A substitutional S atom in Se (Pm-3m, No. 221) (1 out of 64) was studied in r2SCAN, where its cell parameter a equals 2.811 angstrom, its average nearest-neighbor distance at the 6-coordinate dopant site equals 2.773 angstrom and its volumetric strain based on volume per atom equals -0.346 %.
Within PBE+D3(BJ), 1T-NbSe2 is found to have a cell parameter a of 3.425 angstrom, a cell parameter along the c axis of 6.100 angstrom, a density ρ of 6.722 g cm⁻³, a nearest-neighbor distance averaged over all atoms of 2.596 angstrom and an average interlayer distance d of 6.100 angstrom. As measured, it has a = 3.53, c = 6.29 Å (1T). As measured, NbSe2 (2H, P63/mmc) has a density of 6.3 g/cm³.
A substitutional Al atom in γ-Ni (1 out of 27) was studied in PBEsol, where its cell parameter a equals 3.471 angstrom, its average nearest-neighbor distance at the 12-coordinate dopant site equals 2.462 angstrom and its volumetric strain based on volume per atom equals 0.649 %.
Within PBE, Al2 Ga1 N3 (Cm, No. 8) is found to have a cell parameter a of 11.58 angstrom, a length of lattice vector b of 3.157 angstrom and a cell parameter along the c axis of 7.477 angstrom.
SnS2 (I41/amd) was studied in PBE, where its cell parameter a equals 7.462 angstrom and its cell parameter along the c axis equals 10.54 angstrom.
Re substituting for W in D019 WIr3 (P63/mmc) (1 in 6) was studied in r2SCAN, where its cell parameter a equals 5.514 angstrom, its cell parameter along the c axis equals 4.402 angstrom, its average nearest-neighbor distance at the 12-coordinate dopant site equals 2.731 angstrom and its volumetric strain based on volume per atom equals -0.231 %.
pyrite-type CuSe2 was studied in PBEsol, where its cell parameter a equals 6.048 angstrom. Experimentally, it has a = 6.123 Å (pyrite, synthesized under high pressure).
Within PBEsol, Ga replacing Ge in Ag2 Ge1 Li4 Zn1 (R3m, No. 160) (1 out of 4) is found to have a cell parameter a of 4.370 angstrom, a cell parameter along the c axis of 21.47 angstrom, an average nearest-neighbor distance at the 8-coordinate dopant site of 2.680 angstrom and a volumetric strain based on volume per atom of 0.075 %.
A substitutional N atom in hexagonal diamond Si (P63/mmc, No. 194) (-1.5% equibiaxial strain parallel to (0001), N doping level 6.25%) was studied in PBEsol, where its cell parameter a equals 3.769 angstrom, its cell parameter along the c axis equals 6.107 angstrom, its average nearest-neighbor distance at the 4-coordinate dopant site equals 2.031 angstrom and its volumetric strain based on volume per atom equals -4.162 %.
Mo1 S8 Ta1 W2 (Pmm2, No. 25) was studied in PBE+D3(BJ), where its cell parameter a equals 3.193 angstrom, its length of lattice vector b equals 11.99 angstrom and its cell parameter along the c axis equals 5.537 angstrom.
Within PBEsol, delta-Al3Ni2 is found to have a cell parameter a of 4.003 angstrom and a cell parameter along the c axis of 4.861 angstrom. Experimentally, it has a = 4.04 Å (δ, hP5).
A sheet of PbCl2 was studied in PBEsol, where its cell parameter a equals 4.298 angstrom, its nearest-neighbor distance averaged over all atoms equals 2.894 angstrom, its thickness d from the bottommost to the topmost atom equals 2.976 angstrom and its mean nearest-neighbour (NN) distance of chlorine for a coordination number of 3 equals 2.894 angstrom.